- gas-phase reaction InH2(NHtBu) → InH2 + NHtBu: ωB97M(2)//PBE0-D3(BJ) (remark: not checked against measurements) BDE at 298 K 306.3 kJ mol⁻¹
- amorphous oxide with a metal composition of In:Ga:Zn = 1:2:1, O atom (neighbours Ga at 1.85 Å (which has 4 O), Ga at 1.89 Å (4 O), Ga at 1.91 Å (5 O)), pristine, quenched model 1, 1 eV broadening, energies calibrated against the measured ZnO peak: r²SCAN with half a core hole (remark: not checked against measurements; a learned potential made the glass) O K-edge peak absorption cross section (single peak) 1.45 Mb
- an isolated pair of neutral Cl and La atoms, lowest electronic state found, relative to the separate atoms: scalar-relativistic MP2 (remark: not checked against measurements) interaction energy at a separation of 0.4 Å 3047.8 eV, interaction energy at a separation of 0.45 Å 2216.4 eV, interaction energy at a separation of 0.5 Å 1656.6 eV, interaction energy at a separation of 0.6 Å 950.6 eV, interaction energy at a separation of 0.7 Å 573.7 eV, interaction energy at a separation of 0.8 Å 372.1 eV
- monoclinic gallia, $\mathrm{C_{O}}$, charge +3, spin 1/2, on the O site with 3 Ga at a mean 1.91 Å, about C1 symmetry, nucleus: O with 1 C at 1.37 Å and 2 Ga at 1.94 to 2.20 Å, 1.37 Å from the atom with the most spin: DD-PBE0 on HSE06 geometries (remark: this charge is never the stable one) ¹⁷O A$_{iso}$ -8.54 MHz, anisotropic ¹⁷O hyperfine coupling constant b (A∥ = a + 2b) -15.0 MHz, nuclear quadrupole coupling constant of ¹⁷O -6.83 MHz, N↑ − N↓ in the atom's Voronoi cell 0.081 electrons
- dissociation of adsorbed CH$_2$N into adsorbed HCN and an adsorbed H atom on Si-terminated PtSi(011) (axes b < a < c): optB88-vdW//rev-vdW-DF2 (remark: not checked against measurements) energy change of the surface reaction, each species adsorbed on its own 0.15 eV
- amorphous SiO2 with one OH group to six Si (modelled as Si36O75H6), reaction Si-O + H2O → Si-OH + H-O of one molecule with one Si-O bond, at one 1.62 Å bond picked as typical, with the attacked Si bonded to 4 O, and the leaving O to 2 Si at an angle of 131° to the bond: PBE0-D3(BJ) on r²SCAN+rVV10 geometries (remark: the glass is a bond-switching model) calculated E$_g$(Γ) before the molecule arrives 8.18 eV, calculated E$_g$ (supercell, Γ, pre-reaction complex) 7.32 eV, calculated Γ-point band gap of the cell at the transition state 7.97 eV, calculated Γ-point band gap of the product supercell 8.03 eV
- Al3Ti (I4/mmm), interstitial H, D022 structure: r²SCAN + defect scattering theory (remark: not checked against measurements) Δρ$_0$,avg/c in the dilute limit 1.26 μΩ cm per at.%, specific residual resistivity along the a axis (dilute limit) 0.977 μΩ cm per at.%, residual resistivity increase per at.% of defects along [001], dilute limit 1.81 μΩ cm per at.%
- (100)-oriented strontium titanium oxide surface (Pm$\bar{3}$m), cubic perovskite structure, 15.6 Å slab, relaxed in the 1×1 cell, cut between atomic planes 1.95 Å apart, with Sr and O outermost on one side and Ti and O on the other, on the side cut with Sr and O outermost, for the outermost O atom: r2SCAN (remark: in r2SCAN the structure is unstable, or nearly so, even before it's strained; may depend on the slab's thickness) outward displacement from the ideal bulk position 0.00 Å, in-plane displacement from the bulk position 0.00 Å, Bader charge -1.38 e, shortest oxygen-titanium distance 1.895 Å
- gas-phase reaction e + Hf(GeH$_3$)Cl$_3$ → Hf(GeH$_3$)Cl$_2$ + Cl⁺ + 2e: r²SCAN-D4//ωB97X-D3(BJ) (remark: not checked against measurements) 0 K thermochemical threshold energy 18.48 eV
- aqueous reaction SiH$_3$-OH + H$_3$PO$_4$ (Si-O bond cleavage), 3 added explicit waters, c(etchant) = 1 mol/L, along the associative path: ωB97M-V/SMD//B3LYP-D4 (remark: this method missed its lab check; no saddle was found, so a constrained structure stands in for it) electronic energy of the second transition state (Si–O bond breaking) with respect to the isolated reactants -16.7 kJ mol⁻¹
- HfZrO4 (Pc), vacancy of Hf next to interstitial H, polar orthorhombic phase, Hf and Zr in alternate (001) planes, charge -3, atom: O with 2 Zr at 2.04 to 2.16 Å and 1 Hf at 2.07 Å, 2.4 Å from the defect: PBEsol ΔSCF on r²SCAN geometries (remark: such values missed their lab check) O 1s binding energy shift with respect to the corresponding site in the pristine bulk -1.12 eV, O 1s core-level binding energy shift relative to the average over O sites in the perfect crystal -0.89 eV
- amorphous Al2O3 with 7.2 OH per nm², reaction benzaldehyde → benzaldehyde* (bound by its C and its O), 1.11 nm² cell, gas at 10 Pa: transition-state theory on HSE06-D3(BJ)//r²SCAN+rVV10 (remark: r2SCAN+rVV10 missed its lab check on sticking probabilities; one patch of a glass that a learned potential made; the slab has a lower form; with estimated vibrations) log10[k(250 °C)/s⁻¹] for the adsorbed precursor state reacting 1.5
- amorphous SiO2 with 1.4 free OH per nm², one impact of a neutral 25 eV H atom, incident along the normal, aimed at a point 0.1 Å from the highest Si atom, on a line that passes 1.28 Å from O at the top and 1.96 Å from H 0.1 Å above the top, slab at 0 K, depths below the host's highest atom, negative above it: r²SCAN molecular dynamics (remark: the pseudopotentials make the closest collision's repulsion too low; one trajectory, not a mean; a learned potential made the glass) kinetic energy of the projectile at t = 0.1 fs 25.02 eV, kinetic energy of the projectile at t = 1 fs 24.98 eV, kinetic energy of the projectile at t = 2 fs 24.71 eV, kinetic energy of the projectile at t = 2.9 fs 23.68 eV, kinetic energy of the projectile at t = 3.9 fs 16.56 eV, kinetic energy of the projectile at t = 4.6 fs 0.90 eV
- SiHMe3 adsorbed on Mo(110), with half a layer of O in threefold hollows (2×1), coverage 0.89 per nm², intact: r²SCAN+rVV10 (remark: not checked against measurements; at best metastable, as a reacted form is lower in r2SCAN+rVV10) E$_{ad}$ (negative values indicate attraction to the surface) -0.94 eV
- electron-attachment-induced fragmentation of vapor-phase NHBr into NH⁻ and neutral Br: PBE0-D3(BJ)//ωB97X-D3(BJ) (remark: not checked against measurements) 0 K thermochemical threshold energy 2.01 eV
- a free-standing (111) film of 8 cation layers cut from polar orthorhombic (Pca21) HfO2, polar axis c, bare: one-shot HSE06 on r²SCAN+rVV10 orbitals and geometries (remark: not checked against measurements) energy of the uncleaved crystal above the bulk monoclinic phase (space group P21/c) 71.9 meV per cation